Simulation summary

tetragonal Ba1 K2 Sn1 Te4 (I4̄2m) was studied in r2SCAN+rVV10, where its V/N equals 37 A^3/atom.
monoclinic Ba5 Fe4 Nd2 O15 Sr1 (Cc) was studied in r2SCAN+U+rVV10 (remark: 4f moments left out; the magnetic order is undecided), where its maximum on-site magnetic moment equals 3.86 Bohr magnetons, its volume magnetization μ_0M equals 0.28 T and its ferromagnetic stabilization energy relative to the lowest competing magnetic order equals -71 meV per magnetic atom.
rhombohedral copper(I) borate (R32) was studied in r2SCAN+rVV10, where its net magnetization equals 0.0 Bohr magnetons per atom.
NaWSi2 (Cmcm) was studied in r²SCAN (remark: the magnetic order is undecided), where its maximum on-site magnetic moment equals 0.17 Bohr magnetons, its volume magnetization μ_0M equals 0.01 T, its absolute value of the spin polarization at E_F equals 13 % and its ferromagnetic stabilization energy relative to the lowest competing magnetic order equals 3 meV per magnetic atom.
Within r²SCAN, the cubic Ca1 Cu6 O8(331) surface (Fm3̄m) is found to have a specific surface energy of 0.8 J m-2.
HfVOsAl (F-43m) was studied in r²SCAN, where its V/N equals 16 A^3/atom.
Within r2SCAN+rVV10, Li2MgAs2 (Cmc21) is found to have a theoretical density of 3.24 g/cm³, an energy relative to the most stable decomposition products of 118 meV/atom and a cohesive energy E_c of 2.88 eV per atom.
Within r2SCAN+rVV10, monoclinic Cu1 In1 N4 Si1 Sn2 (P2₁) is found to have a theoretical density of 6.21 g/cm³ and a cohesive energy E_c of 4.47 eV per atom.